When the reaction O-[C5H13O2Si]* + MoCl5 → O-MoCl4* + [C5H13O2Si]Cl at a full inhibitor layer of trimethoxy(propyl)silane (bound by Si(nPr)(OMe)3 + H* → SiC5H13O2* + CH4O; 2.8 per nm²), less one molecule per cell, on amorphous SiO<sub>2</sub> with 4.1 OH/nm² (lateral cell area 1.45 nm², under 10 Pa of gas) is calculated with transition-state theory on optB88-vdW//r²SCAN+rVV10 (remark: not checked against measurements; one patch of a glass that a learned potential made; the slab has a lower form; with estimated vibrations), the log10(r<sub>net</sub> / s⁻¹) per site at 250 °C, competing reactions neglected is -11.8, the log10(r<sub>net</sub> / s⁻¹) per site at 400 °C, competing reactions neglected is -9.4 and the log10(r<sub>net</sub> / s⁻¹) per site at 550 °C, competing reactions neglected is -7.8.